Simulation summary

Formula & System & Method & Remark & Infrared intensity (per cell, summed over both in-plane directions) [km/mol] \\
\hline
alpha-cristobalite SiO₂ (101) surface carrying 4.9 × 10¹⁴ single silanols/cm² & band of the C-C stretch of CH3 bonded to C (mixed with the rock of CH3 bonded to C; the higher in wavenumber of 2 such; 2 modes per cell) at the reacting site after the step O-H* + Hf(OEt)4 → O-Hf(OEt)3* + EtOH, supercell cross-section 1.6 nm² & PBEsol & not checked against measurements; the product may have lower forms; rough, from few k-points & 11 \\